{"compound": "CaSnP2Se6", "space_group": "P-1", "method": "PBEsol, on the structure from r²SCAN", "electronic permittivity in PBEsol": 9.24}
{"compound": "monoclinic IrI2Cl", "space_group": "C2/m", "method": "PBEsol, on the structure from r²SCAN+rVV10", "electronic permittivity in PBEsol": 6.64}
{"compound": "Rb2Ti2O5", "space_group": "C2/m", "method": "PBEsol, on the structure from HSE06", "electronic permittivity in PBEsol": 3.6}
{"compound": "K2PtS2", "space_group": "Immm", "method": "PBEsol, on the structure from r²SCAN+rVV10", "electronic permittivity in PBEsol": 5.54}